Computed values

A two-dimensional crystal of GeSiP2 (Cm) (number of layers: 2) was studied in r2SCAN+D3(BJ)-ATM (remark: doubtful), where its cleavage energy equals 0.4 J/m².
A two-dimensional crystal of 2H-tin(IV) sulfide (P-3m1) (number of layers: 3) was studied in LDA, where its cleavage energy equals 0.2 J/m².
A two-dimensional crystal of hafnium tin sulfide (HfSnS4) (C2/m) (1-layer) was studied in PBE+D3(BJ), where its cleavage energy equals 0.3 J/m².
Within PET-OMat-S+D3(BJ) (machine-learned potential), a sheet of Sn2AsPCl2 (Pm) (3 layers) is found to have a cleavage energy of 0.3 J/m².
A two-dimensional crystal of molybdenum ditelluride (P2_1/m) (number of layers: 2) was studied in LDA, where its cleavage energy equals 0.2 J/m².
Within PBE+D3(BJ), a two-dimensional crystal of SnSSe (Cm) (number of layers: 2) is found to have a cleavage energy of 0.3 J/m².
Within PBE+D3(BJ), a sheet of CdZnP2S6 (C2) (2 layers) is found to have a cleavage energy of 0.3 J/m².
Within PBE+D3(BJ), a two-dimensional crystal of tetragonal iron monotelluride (1-layer) is found to have a cleavage energy of 0.6 J/m².